First-principles data

When Os$_{\mathrm{Hf}}$ in baddeleyite-type HfO$_{2}$ (net spin 2 μB at charge +2 and 3 μB at charge +1) is calculated with DD-r2SCAN (remark: a lower electronic state was found; the host also self-traps holes; such values missed their lab check), the vertical emission energy for recombination of a valence band hole with the defect in charge state +1 is 0.21 eV and the vertical excitation energy from the VBM to the defect level, initial charge state +2 is 3.36 eV.